{"formula": "gas-phase reaction Hf(NHEt)(NMe2)3 → HfH(NMe2)3 + HN=CHMe", "xc": "transition-state theory on r2SCAN-D4//PBE0-D3(BJ)", "remark": "not checked against measurements; the saddle lies below the separated products", "common logarithm of the unimolecular rate coefficient in the high-pressure limit (s⁻¹), 200 °C": -5.2, "common logarithm of the unimolecular rate coefficient in the high-pressure limit (s⁻¹), 300 °C": -2.0, "common logarithm of the unimolecular rate coefficient in the high-pressure limit (s⁻¹), 400 °C": 0.2}
{"formula": "4H-silicon carbide", "sg": "No. 186", "case": "iron at an interstitial site, in its lowest form at each charge", "xc": "DD-r2SCAN", "remark": "not checked against measurements", "(+2/+1) CTL above the VBM [eV]": 0.99, "shift per unit pressure of the (+2/+1) defect level measured from the valence band edge, E_T − E_V [meV/GPa]": 26, "d[E_C − ε(+2/+1)]/dP [meV/GPa]": -23}
{"formula": "otherwise hydrogen-covered germanium (001)-(2×1) surface", "case": "reaction Cl* + H* → HCl(g) (recombinative desorption) with one atom from each of two neighbouring top atoms that aren't dimerised (GeH-Cl and GeH-H), 2.56 nm² cell", "xc": "rev-vdW-DF2//r2SCAN+rVV10", "remark": "not checked against measurements", "reaction energy ΔE_r to the isolated products [eV]": 0.50, "energy change of reaction up to the adsorbed products [eV]": 0.35, "product desorption energy [eV]": 0.14}
{"formula": "amorphous mixed oxide of indium, gallium and zinc in the atomic proportions 4:2:3", "case": "O atom (bonded to 2 In and 2 Ga at 1.92 to 2.18 Å), defect-free, quenched sample 1", "xc": "r2SCAN with semicore states", "remark": "such values missed their lab check; a learned potential made the glass", "¹⁷O quadrupolar coupling constant C_Q [MHz]": 2.84}
{"formula": "Al3O3N in non-crystalline form", "case": "one Ar atom, at one cell's bottleneck, in a ring of 6 Al, 1 N and 5 O atoms, centred 1.33 Å from the nearest atom of the undisturbed glass, closest contact Ar to O 2.58 Å", "xc": "r2SCAN+rVV10", "remark": "not checked against measurements; a learned potential made the glass; bonds of the glass change; a lower path may be missing", "energy barrier for permeation from the gas phase to the highest saddle point on the most favourable path through the glass [eV]": 5.93, "diffusion activation energy E_D (maximum along the most favourable pathway through the glass, measured from the most stable site) [eV]": 3.67, "ZPE correction to the permeation barrier [eV]": 0.03}
{"formula": "amorphous Ga2O3 containing an F_i defect", "case": "at a site where it rests at charge -1 as a fluoride ion, with F bonded to Ga at 1.95 Å, Ga at 1.98 Å, Fermi level at the conduction band minimum, against ½F2", "xc": "HSE06 (relaxed in HSE06)", "remark": "a learned potential made the glass; not checked against measurements; one site in one model", "formation energy of the defect in the -1 charge state [eV]": -3.84}
{"formula": "SiHF2 adsorbed on Si-terminated hexagonal MoSi2(10-11)", "xc": "r2SCAN+rVV10//rev-vdW-DF2", "remark": "the same calculation in rev-vdW-DF2 missed its lab check; the surface itself rearranges; a pose with a barely broken bond is lower; some starts fell apart, so it may be short-lived", "reaction energy to form it from the gases HF, SiH4 and H2 [eV]": -3.31}
{"formula": "bare Ru(0001)", "case": "TiCl4 adsorbed, 1.01 nm² cell", "xc": "transition-state theory on rev-vdW-DF2//r2SCAN+rVV10", "remark": "this method missed its lab check on desorption", "activation energy of non-dissociative desorption at 250 °C (Arrhenius) [eV]": 2.86, "log10 of the first-order rate constant for molecular desorption in s⁻¹ at 150 °C": -16.8, "log10 of the first-order rate constant for molecular desorption in s⁻¹ at 250 °C": -10.3, "log10 of the first-order rate constant for molecular desorption in s⁻¹ at 350 °C": -5.9, "log10 of the first-order rate constant for molecular desorption in s⁻¹ at 450 °C": -2.8}
{"formula": "O interstitial near the amorphous Al2O3/amorphous InGa3Zn2O8 interface", "case": "1.6 Å into the amorphous InGa3Zn2O8 from interface 2, bonded to 1 O at charge +2, bonded to 2 Ga + 1 Zn at charge -2", "xc": "HISS", "remark": "one site in one model; a metastable level in HSE06; the glass itself may hold the carrier; includes a wider rearrangement of the stack; the same calculation in HSE06 missed its lab check", "E(0/-1) − E_V, with E_V of amorphous InGa3Zn2O8 [eV]": 2.94}
{"formula": "removal of one neutral NH2 fragment from the free WO2(NH2)⁻ ion to leave WO2⁻", "xc": "ωB97M-V//ωB97X-D3(BJ)", "remark": "not checked against measurements", "energy of dissociation at 0 K [eV]": 4.38}
{"formula": "gas-phase reaction AsH2(OiPr) → AsH2 + OiPr", "xc": "a collision-limit estimate on PBE0-D3(BJ)", "remark": "not checked against measurements", "log10 k_∞ (s⁻¹), upper bound, 200 °C": -10.9, "log10 k_∞ (s⁻¹), upper bound, 300 °C": -5.8, "log10 k_∞ (s⁻¹), upper bound, 400 °C": -2.2}
{"formula": "amorphous ternary oxide containing indium and zinc in a mole ratio of 1 to 1", "case": "In atom (neighbours O at 2.07, 2.11, 2.16, 2.16 and 2.25 Å; nearest metal Zn at 2.91 Å; 5.29 Å from the defect) at an O vacancy (charge +1; the missing O was bonded to 2 In and 3 Zn; nearest metals Zn at 1.9 Å, In at 2.2 Å, Zn at 2.4 Å, Zn at 2.6 Å and In at 2.6 Å)", "xc": "r²SCAN", "remark": "not checked against measurements; a learned potential made the glass; it may ionize in a larger cell; this method's Ga and In couplings were 30 to 70% too small in two measured radicals; the isotropic part lacks core polarization; this form is never the stable one in HSE06", "isotropic part of the ¹¹⁵In hyperfine tensor [MHz]": 101, "¹¹⁵In hyperfine interaction along the principal axis of weakest coupling [MHz]": 97.0, "¹¹⁵In hyperfine interaction along the principal axis of second-strongest coupling [MHz]": 98.0, "largest-magnitude principal value of the ¹¹⁵In hyperfine tensor [MHz]": 107}
{"formula": "H-terminated Si(110) except at the reaction site", "case": "reaction PH3(g) → PH2* + H* (dissociative adsorption) at two bonded surface atoms (bare Si and bare Si), 1.25 nm² cell", "xc": "HSE06-D3(BJ)//r2SCAN+rVV10 with a ωB97M-V cluster correction", "remark": "r2SCAN+rVV10 missed its lab check on barriers", "E_a from the adsorbed state [eV]": 0.88, "apparent barrier referenced to separated reactants [eV]": -0.21, "E_a,rev [eV]": 2.25}
{"formula": "ZnO (P63mc) with F on 2.08% of the O sites (8.8×10²⁰ cm⁻³)", "case": "periodic array of neutral dopants, at the undoped r2SCAN lattice", "xc": "r²SCAN", "remark": "not checked against measurements", "spin-orbit correction to the Fermi energy measured from the conduction band minimum of the undoped host with rigid bands at the same electron density [eV]": 0.000}
{"formula": "a-TiO2 slab with 4.1 surface OH per nm²", "case": "reaction EtOH → OEt* + H* (by O-H scission; EtOH = ethanol), 1.46 nm² cell", "xc": "optB88-vdW//r2SCAN+rVV10", "remark": "r2SCAN+rVV10 missed its lab check on barriers; one patch of a glass that a learned potential made; the saddle may be that of another motion", "activation barrier relative to the adsorbed state [eV]": 0.49, "transition-state energy referenced to the reactants at infinite separation [eV]": -0.67}
{"formula": "ferroelectric Pca21-phase Hf0.75Zr0.25O2 with uncompensated V_O (1.56% of O sites)", "case": "stress-free, one quasi-random Hf24Zr8O63 cell, uniform polarization reversal through the tetragonal structure", "xc": "PBEsol", "remark": "the same calculation in r2SCAN+rVV10 missed its lab check; real films switch at far lower fields", "intrinsic coercive field from the maximum slope of the switching path, forward [MV/cm]": 15.7, "E_c,int from the path's maximum slope, backward direction [MV/cm]": 15.7}